Simulation summary

Compound  Space group  Method  Result
orthorhombic Am2O7ScTa  Imma  r²SCAN  electron mass (along b) 7.8 m_e; electron mass (along a) 13 m_e; electron mass (along c) 33 m_e
tetragonal MgPd6Zr  P4/mmm  r²SCAN  absorption of a small sphere in water (400 to 700 nm) 11 μm²/μm³; absorption of a small sphere in water (700 to 1350 nm) 4.9 μm²/μm³
triclinic C6H14N4S2  P-1  HSE06  calculated band gap 5.57 eV
tetragonal AuNi5Pt4  P4/mmm  r²SCAN  interband ε2 (0.5 eV) 92; interband ε2 (0.75 eV) 52; interband ε2 (1 eV) 40; interband ε2 (1.25 eV) 34; interband ε2 (1.5 eV) 31; interband ε2 (2 eV) 19
tetragonal CuPdTi2  I4/mmm  r²SCAN  colour CIELAB (L*) 75; colour CIELAB (a*) 5; colour CIELAB (b*) 3; colour CIELAB (C*) 6
trigonal Ca6H2IN3  P-3m1  r²SCAN  energy above hull 20 meV/atom; cohesive energy 3.81 eV/atom; density 3.13 g/cm³; formation energy with spin-orbit coupling -1.070 eV/atom
orthorhombic Ba4FeO10Ti2  Cmce  r2SCAN+U  hole mass (along a) 6.2 m_e; hole mass (along c) 18 m_e
orthorhombic Cu2PtSc  Pmmn  r²SCAN  interband ε2 (3 eV) 16; interband ε2 (5 eV) 12
L12 TiPt3  Pm-3m  r²SCAN  permittivity at 633 nm (ε1) 22; permittivity at 633 nm (ε2) 47
tetragonal InMg14Zn  P4/mmm  r²SCAN  field gradient Vzz (Zn) 0.83 ×10²¹ V/m²; field gradient's asymmetry (Zn) 0.00; quadrupole coupling size (Zn) 2.45 MHz; highest NQR line (Zn) 0.735 MHz; field gradient Vzz (In) 2.61 ×10²¹ V/m²; field gradient's asymmetry (In) 0.00
tetragonal GaPt4Si  P4/mmm  r²SCAN  nearest neighbours (Pt–Si) 2.46 Å; nearest neighbours (Pt–Ga) 2.52 Å
La3GaTe2  Fddd  r2SCAN+rVV10  electrons per atom (filled shells, La 5d) 2.1; band centre from the Fermi level (filled shells, La 5d) -2.08 eV; electrons per atom (filled shells, La 4f) 0.1; band centre from the Fermi level (filled shells, La 4f) -1.67 eV; electrons per atom (filled shells, Ga 4s) 1.2; band centre from the Fermi level (filled shells, Ga 4s) -5.30 eV